formula  system  theory  remark  result
Si(110), with one F on each top Si atom  etch step (*Si)SiF3 + Cl(g) → *Si• + SiClF3(g) (Cl• breaking the last Si-Si back bond; once the site has reacted with 2 F2), 1.25 nm² cell  HSE06-D3(BJ)//r2SCAN+rVV10 with a CCSD(T) cluster correction  this method missed its lab check on barriers; a barrierless path may exist; semilocal DFT tends to lower or remove radicals' barriers  activation barrier (from the adsorbed state) 0.55 eV
amorphous Al2O3 surface with 7.2 fluorine atoms per square nanometer  etch step *AlF2 + *O + HF(g) + HF(g) → *AlF2-F + *O-H + HF(g) (HF splitting its H-F bond over AlF2 and O, with a second HF as the proton's relay), initial bond lengths of the site's one Al: Al–F 1.65 and 1.72 Å, Al–O 1.79 and 1.82 Å, 1.11 nm² surface cell  rev-vdW-DF2//r2SCAN+rVV10  not checked against measurements; a higher saddle may lie on the way; a lower path may exist; one patch of a glass that a learned potential made; one site of one small amorphous model; the barrier may be largely the molecule's release from another site; the surface is metastable, as it has a lower form  activation barrier (from the adsorbed state) 0.99 eV; transition-state energy (relative to the separated reactants) -0.80 eV; reverse barrier (from the adsorbed products) 0.29 eV
Cl-covered Ge(001)-2×1  reaction AsH3(g) + Cl* → AsH2* + HCl(g) (exchange with a surface group; the two bonds swap partners) at a surface Ge atom, 2.56 nm² cell  HSE06-D3(BJ)//r2SCAN+rVV10  not checked against measurements; a higher saddle may lie on the way; the saddle covers only a later part of the step  activation barrier (from the adsorbed state) 0.54 eV; transition-state energy (relative to the separated reactants) 0.34 eV; overall barrier (largest rise from any state to a later one, desorption included) 0.54 eV
ScF3(100) at its fivefold site  ligand transfer F* + Ga(CH3)3 → CH3* + GaF(CH3)2, which hands CH3 to a top Sc atom (originally bonded to 5 F), 1.62 nm² cell  RPBE//r2SCAN+rVV10  r2SCAN+rVV10 missed its lab check on barriers; a lower path may exist  activation barrier (from the adsorbed state) 1.29 eV; transition-state energy (relative to the separated reactants) 1.34 eV; reverse barrier (from the adsorbed products) 0.24 eV; overall barrier (largest rise from any state to a later one, desorption included) 1.59 eV
low quartz SiO2(0001) with 9.7 F per square nanometre  etch step (*O)SiF3 + Cl2(g) → *OCl + SiClF3(g) (Cl2 breaking the last Si-O back bond; once the site has reacted with 1 HF), cell area 1.44 nm²  HSE06-D3(BJ)//r2SCAN+rVV10  r2SCAN+rVV10 missed its lab check on barriers; a lower path may exist  activation barrier (from the adsorbed state) 3.07 eV; transition-state energy (relative to the separated reactants) 2.84 eV; reverse barrier (from the adsorbed products) 1.54 eV; overall barrier (largest rise from any state to a later one, desorption included) 3.07 eV
Cl-covered GaN(0001) having three Cl atoms for each four uppermost Ga  ligand transfer Cl* + Hacac → acac* + HCl, which hands acac to a top Ga atom (originally bonded to 3 N and 2 Cl), cell area 1.05 nm²  rev-vdW-DF2//r2SCAN+rVV10  r2SCAN+rVV10 missed its lab check on barriers; a higher saddle may lie on the way; other bonds change too; the polar slab has an unscreened field  activation barrier (from the adsorbed state) 1.24 eV; transition-state energy (relative to the separated reactants) 0.83 eV; reverse barrier (from the adsorbed products) 0.27 eV
hydroxylated wurtzite ZnO(10-10) with 3.0 singly coordinated (terminal) OH, 3.0 bridging OH and 3.0 H2O per nm²  reaction O-H* + ZrCp(NMe2)3 → O-Zr(C5H5)(NMe2)2* + HNMe2 (first ligand exchange), surface supercell of 1.34 nm²  RPBE//r2SCAN+rVV10  r2SCAN+rVV10 missed its lab check on barriers; a higher saddle may lie on the way; the saddle covers only a later part of the step; the saddle may be that of another motion  activation barrier (largest rise from a minimum to a saddle) 0.44 eV; transition-state energy (relative to the separated reactants) 1.08 eV; overall barrier (largest rise from any state to a later one, desorption included) 1.08 eV
non-crystalline Si2N2O  reaction Si-O + CH3OH → Si-OCH3 + H-O of one molecule with one Si-O bond, attack at the Si of one SiO1N3 unit, 1.64 Å bond taken as typical, leaving O shared by 2 Si with a bridging angle of 128°  r2SCAN+rVV10  barely checked against measurements; a learned potential made the glass; other bonds change too; probably about 0.2 eV too low, to judge by coupled cluster on molecules; includes the molecule's move from another atom, where it may react more easily; the attacked bond doesn't fully break  activation barrier (from the molecule's lowest state beside the bond) 2.89 eV
Si0.5Ge0.5(100)-(2×1), with one H on each dimer atom  etch step (*Ge)GeH3 + *Ge-H → *Ge + *Ge + GeH4(g) (GeH4 leaving, with a neighbour's H; once the site has reacted with 2 H2), 1.22 nm² cell  r2SCAN+rVV10  this method missed its lab check on barriers; one random arrangement of the alloy  activation barrier 1.66 eV
β-Si3N4(0001) with 6.0 NH2 and 6.0 NH per nm²  reaction Fe(CO)5 → Fe(CO)4* + CO (neutral ligand's displacement), 1.50 nm² cell  r2SCAN+rVV10  not checked against measurements  activation barrier (from the adsorbed state) 1.58 eV; transition-state energy (relative to the separated reactants) 1.14 eV; reverse barrier (from the adsorbed products) 0.65 eV; overall barrier (largest rise from any state to a later one, desorption included) 1.58 eV
AlN(10-10), with one OH on each top Al and one H on each top N  etch step *Al + *NH2 + HCl(g) → *Al-Cl + NH3(g) (HCl turning NH2 into NH3; once the site has reacted with 1 HCl), 0.93 nm² cell  HSE06-D3(BJ)//r2SCAN+rVV10  not checked against measurements; a barrierless path may exist; includes the relief of any strain from the step before; the path doesn't form the gaseous product; the surface is metastable, as it has a lower form  activation barrier (from the adsorbed state) 3.07 eV; transition-state energy (relative to the separated reactants) 2.58 eV
amorphous HfSiO4  reaction Si-O + HBr → Si-Br + H-O of one molecule with one Si-O bond, at the bond with the lowest transition state found  r2SCAN on r2SCAN+rVV10 geometries  barely checked against measurements; a learned potential made the glass; probably about 0.2 eV too low, to judge by coupled cluster on molecules; the search is unsure in glasses with a metal; the molecule may have easier ways to react; counts from a state in which the molecule or bond has already parted; the attacked bond doesn't fully break; a higher saddle may lie on the way; the molecule is no longer intact at the start  activation barrier (from the molecule's lowest state beside the bond) 0.55 eV
bare (0001) surface of hexagonal La2O3  etch step *OH + *OH → *O + H2O(g) (H2O forming from OH and a neighbouring OH; once the site has reacted with 2 HBr), in-plane cell area of 1.20 nm²  r2SCAN+rVV10  not checked against measurements; the initial surface may have a lower form  activation barrier 1.12 eV
clean InAs(111)B-2×2  reaction HCl(g) → Cl* + H* (dissociative adsorption) at two atoms of one trimer (bare As and bare As), 1.92 nm² cell  HSE06-D3(BJ)//r2SCAN+rVV10  r2SCAN+rVV10 missed its lab check on barriers; a lower path may exist  activation barrier (from the adsorbed state) 1.37 eV; transition-state energy (relative to the separated reactants) 1.01 eV; reverse barrier 0.07 eV
InP(111)A-2×2, otherwise clean  reaction AsH2C(CH3)3(g) + Cl* → AsHC(CH3)3* + HCl(g) (exchange with a surface group; the molecule's H atom bonds to the surface group's Cl atom, and the rest of the molecule stays on the surface) at a surface In atom, neighbouring P atom carrying H, lateral cell area 1.80 nm²  RPBE//r2SCAN+rVV10  not checked against measurements  activation barrier (from the adsorbed state) 1.26 eV; transition-state energy (relative to the separated reactants) 1.18 eV; reverse barrier (from the adsorbed products) 0.00 eV; overall barrier (largest rise from any state to a later one, desorption included) 1.26 eV
amorphous InGaZnO4 with 6.9 OH per nm²  reaction O-H* + SiHCl3 → O-SiHCl2* + HCl (first ligand exchange), 1.16 nm² cell  RPBE//r2SCAN+rVV10  r2SCAN+rVV10 missed its lab check on barriers; a higher saddle may lie on the way; one patch of a glass that a learned potential made; other bonds change too  activation barrier (from the adsorbed state) -0.25 eV